Crystal; Symmetry; Case; Functional; Average screening-induced shift of the oxygen 1s level [eV]
Bi₂O₃; P4̄2₁c; element: O; r2SCAN; 0.81
keatite (SiO₂); -; element: O; r2SCAN; 3.49
K₂Ti₂O₅; Pbam; element: O; r2SCAN; 1.29